Q: What does PBEsol ΔSCF on r²SCAN geometries give for a nitrogen-site vacancy neighboring boron replacing silicon in β-trisilicon tetranitride (charge +2, on the N site with 3 Si at 1.73 Å, atom: B with 3 N at 1.47 to 1.50 Å, part of the defect) (remark: such values missed their lab check, which had only other elements)?
A: The B 1s binding energy minus that of boron substituting for silicon in charge state -1 is 1.21 eV.

Task: estimate the HSE06 ΔSCF on r²SCAN geometries result for germanium replacing silicon neighboring boron replacing silicon in α-quartz silicon(IV) oxide (charge -1, atom: B with 4 O at 1.47 to 1.49 Å, part of the defect) (remark: such values missed their lab check, which had only other elements).
Answer: B 1s binding energy minus that of boron substituting for silicon in charge state -1 -0.06 eV

Q: What does HSE06 ΔSCF on r²SCAN+rVV10 geometries give for a B atom (in BCl2; bonded to 2 Cl, and to Si of the surface) of reacted BCl3 (split into BCl2 (on Si) and Cl (on Si)) on bare Si(100) p(2×2) surface with tilted dimers (surface concentration Γ = 0.85 nm⁻²) (remark: not checked against measurements; other products may be lower; less sure, as electrons probably drifted into a level that the hole pulls down)?
A: The B 1s XPS peak shift in binding energy, referenced to B with 3 bonded Cl neighbours in BCl₃ vapour is -3.77 eV.

Task: estimate the HSE06 ΔSCF on r²SCAN geometries result for phosphorus replacing silicon neighboring boron replacing germanium in zinc-blende SiGe in F4̄3m (an ordered alloy, charge 0, atom: B with 1 P at 2.07 Å and 3 Si at 2.11 Å, part of the defect) (remark: such values missed their lab check, which had only other elements; one k-point can split like atoms by about 0.3 eV).
Answer: B 1s binding energy minus that of boron substituting for germanium in charge state -1 0.93 eV

Task: estimate the HSE06 ΔSCF on r²SCAN geometries result for a boron-site vacancy in h-boron nitride in P6₃/mmc (at the measured lattice, charge -3, atom: B with 4 N at 1.50 to 1.66 Å, 2.9 Å from the defect) (remark: such values missed their lab check, which had only other elements).
Answer: B 1s core-level shift relative to the perfect crystal -2.66 eV

Q: What does HSE06 ΔSCF on r²SCAN geometries give for interstitial B in 4H-SiC in P63mc (4H polytype, charge +3, atom: B with 4 C at 1.74 Å and 6 Si at 2.30 to 2.31 Å, part of the defect) (remark: such values missed their lab check, which had only other elements)?
A: The B 1s binding energy minus that of boron substituting for silicon in charge state -1 is 4.94 eV.

Q: What does HSE06 ΔSCF on r²SCAN+rVV10 geometries give for a B atom (bonded to 3 F, and to N of the surface) of intact adsorbed BF3 on (3NH₂ + NH₃)/AlN(0001) with one adsorbate on each top-layer Al (surface concentration Γ = 1.00 nm⁻²) (remark: not checked against measurements; the slab has an unscreened polarization field)?
A: The B 1s XPS peak shift in binding energy, referenced to B with 3 bonded F neighbours in BF₃ vapour is -5.37 eV.

Task: estimate the r²SCAN ΔSCF result for substitutional boron neighboring substitutional arsenic in diamond-cubic germanium (at the measured lattice, charge 0, atom: B with 3 Ge at 2.15 Å and 1 As at 2.18 Å, part of the defect) (remark: such values missed their lab check, which had only other elements; one k-point can split like atoms by about 0.3 eV).
Answer: B 1s binding energy minus that of boron substituting for germanium in charge state -1 0.65 eV, B 1s initial-state CLS vs. B_Ge (q = -1) 0.64 eV and final-state screening term in ΔE_B(B 1s) relative to B_Ge(q = -1) 0.01 eV

Q: What does r²SCAN ΔSCF on r²SCAN+rVV10 geometries give for a B atom (in BCl2; bonded to 2 Cl, and to O of the surface) of the adsorbed product of the step O-H* + BCl3 → O-BCl2* + HCl on hydroxylated α-Al2O3(0001), with 15.3 bridging OH per nm² (coverage 0.73 per nm²) (remark: not checked against measurements; the product may have lower forms; less sure, as electrons probably drifted into a level that the hole pulls down)?
A: The B 1s XPS peak shift in binding energy, referenced to B with 3 bonded Cl neighbours in BCl₃ vapour is -2.42 eV and the B 1s final-state shift (screening part only) vs. B bonded to 3 Cl in BCl₃(g) is -0.77 eV.

Task: estimate the r²SCAN ΔSCF on r²SCAN+rVV10 geometries result for a B atom (in BBr2; bonded to 2 Br, and to 3 Cu of the surface) of reacted BBr3 (split into BBr2 (on Cu) and Br (on Cu)) on adsorbate-free Cu(111) (surface concentration Γ = 1.14 nm⁻²) (remark: not checked against measurements; other products may be lower).
Answer: work-function-corrected B 1s binding energy shift vs. B with 3 bonded Br neighbours in BBr₃ vapour (Φ of the adsorbate-free surface added) -4.45 eV, initial-state B 1s binding energy shift (vs. B bound to 3 Br in gaseous BBr₃, work function of the adsorbate-free surface added) -0.94 eV and screening contribution to the B 1s binding energy shift with respect to B bound to 3 Br in gaseous BBr₃, with the work function of the adsorbate-free surface added -3.51 eV

Q: What does r²SCAN ΔSCF on r²SCAN+rVV10 geometries give for a B atom (in B2H5; bonded to 3 H and B, and to 2 Ru of the surface; one of 2 alike) of reacted B2H6 (split into B2H5 (on Ru) and H (on Ru)) on (2×2)-O/Ru(0001) (0.25 ML, hcp hollow) (surface concentration Γ = 0.99 nm⁻²) (remark: not checked against measurements; other products may be lower)?
A: The ΔBE(B 1s) vs. B bonded to 4 H and B in B₂H₆(g) after adding Φ of the adsorbate-free surface is -2.92 eV, the boron 1s binding energy shift excluding final-state relaxation (measured from B with 4 H and one B as bonded neighbours in B₂H₆ vapour, aligned to the vacuum level by adding the adsorbate-free work function) is 0.74 eV and the final-state term of the B 1s CLS (ref. B bound to 4 H and B in B₂H₆ gas, adsorbate-free surface WF added) is -3.66 eV.

Q: What does r²SCAN ΔSCF on r²SCAN+rVV10 geometries give for a B atom (in B2H5; bonded to 3 H and B, and to Si and Ni of the surface) of reacted B2H6 (split into B2H5 (on Ni and Si) and H (on Si)) on bare NiSi(010), in the setting Pnma, whose b is the shortest axis (coverage 0.89 per nm²) (remark: not checked against measurements; the thin slab distorts; the surface is metastable, as it has a lower form; other products may be lower)?
A: The ΔBE(B 1s) vs. B bonded to 4 H and B in B₂H₆(g) after adding Φ of the adsorbate-free surface is -2.28 eV, the boron 1s binding energy shift excluding final-state relaxation (measured from B with 4 H and one B as bonded neighbours in B₂H₆ vapour, aligned to the vacuum level by adding the adsorbate-free work function) is 1.39 eV and the final-state term of the B 1s CLS (ref. B bound to 4 H and B in B₂H₆ gas, adsorbate-free surface WF added) is -3.67 eV.

Task: estimate the r²SCAN ΔSCF on r²SCAN+rVV10 geometries result for a B atom (bonded to 3 H, and to 3 Ir of the surface) of intact adsorbed BH3 on adsorbate-free Ir(111) (surface concentration Γ = 0.98 nm⁻²) (remark: not checked against measurements; at best metastable, as a reacted form is lower).
Answer: work-function-corrected B 1s binding energy shift vs. B with 3 bonded H neighbours in BH₃ vapour (Φ of the adsorbate-free surface added) -3.19 eV, initial-state B 1s binding energy shift (vs. B bound to 3 H in gaseous BH₃, work function of the adsorbate-free surface added) 2.10 eV and screening contribution to the B 1s binding energy shift with respect to B bound to 3 H in gaseous BH₃, with the work function of the adsorbate-free surface added -5.29 eV

Task: estimate the HSE06 ΔSCF on r²SCAN geometries result for a boron-site vacancy in c-boron monoarsenide (charge -3, atom: B with 4 As at 2.05 to 2.08 Å, 3.4 Å from the defect) (remark: such values missed their lab check, which had only other elements).
Answer: B 1s core-level shift relative to the perfect crystal -1.34 eV

Q: What does PBEsol ΔSCF on r²SCAN geometries give for magnesium replacing gallium neighboring boron replacing gallium in wurtzite gallium mononitride (charge -1, atom: B with 4 N at 1.59 to 1.70 Å, part of the defect) (remark: such values missed their lab check, which had only other elements)?
A: The B 1s binding energy minus that of boron substituting for gallium in charge state 0 is -0.50 eV.

Task: estimate the PBEsol ΔSCF on r²SCAN+rVV10 geometries result for a B atom (in B2H6; bonded to 4 H) of reacted B2H6 (rearranged) on hydroxylated (1̄11) surface of monoclinic HfO₂ with 2.3 terminal and 2.3 bridging OH groups per nm² (surface concentration Γ = 0.76 nm⁻²) (remark: not checked against measurements; other products may be lower).
Answer: ΔE_B(B 1s) relative to B coordinated by 4 H and one B in B₂H₆ gas -3.02 eV